Calculations on KAg₂RhF₆ (R3̄) with r2SCAN with spin–orbit coupling yield a valence spin splitting of 0.00 meV, a valence spin splitting coefficient α of 0.00 eV Å, a conduction spin splitting of 0.00 meV and a conduction spin splitting coefficient α of 0.00 eV Å.
Calculations on Ce₂Hf₂O₅Se₂ (I4/mmm) with r2SCAN yield a volume of 18.3 Å³/atom.
With r2SCAN+rVV10, we obtain for C₁₂H₂₁BrO₃ (P1̄) a mean Bader basin volume (C) of 7.7 Å³, a mean Bader basin volume (H) of 6.4 Å³, a mean Bader basin volume (O) of 15.2 Å³ and a mean Bader basin volume (Br) of 34.7 Å³.
Calculations on TlMgPuCl6 (P-31c) with r2SCAN+rVV10 yield a calculated band gap of 1.09 eV.